DFT results

WSbBi in I4/mmm, No. 139, -0.8% axial strain in the [001] direction | rev-vdW-DF2 | density of states within about 0.2 eV of the Fermi level 0.504 states/eV per atom | energy relative to the unstrained cell 0.370 meV/atom | uniaxial stress, positive in tension -0.337 GPa
1T-tantalum(IV) telluride in P-3m1, No. 164 | r²SCAN+SOC | density of states within about 0.2 eV of the Fermi level 0.604 states/eV per atom
AuBaP in I-4m2, No. 119 | AM05+U+SOC | density of states within about 0.2 eV of the Fermi level 0.157 states/eV per atom
Sn2InPd3 in P-6m2, No. 187, 4 GPa | PBEsol | density of states within about 0.2 eV of the Fermi level 0.472 states/eV per atom